| compound | case | functional | remark | result |
|---|---|---|---|---|
| reaction Ru(dmpd)* + O* → Ru(CH3C(CH)CHC(CH2)CH3)* + OH* on Ru(0001) | dmpd: 2,4-dimethylpentadienyl | harmonic transition-state theory on RPBE//rev-vdW-DF2 | - | log10 of the forward rate constant in s⁻¹ at 200 °C, per site at unit coverages -2.8; log10 of the forward rate constant in s⁻¹ at 300 °C, per site at unit coverages 0.1; log10 of the forward rate constant in s⁻¹ at 400 °C, per site at unit coverages 2.2; log10 of the reverse rate constant in s⁻¹ at 300 °C, per site at unit coverages 3.6 |
| reaction MoH2(Cp)* → MoH2* + (Cp)* on Mo(111) | - | harmonic transition-state theory on optB88-vdW//rev-vdW-DF2 | the same calculation in rev-vdW-DF2 missed its lab check on barriers | log10(k1/s⁻¹), forward step, T = 200 °C 4.3; log10(k1/s⁻¹), forward step, T = 300 °C 5.7; log10(k1/s⁻¹), forward step, T = 400 °C 6.8; log10 of the reverse rate constant in s⁻¹ at 300 °C, per site at unit coverages 5.4 |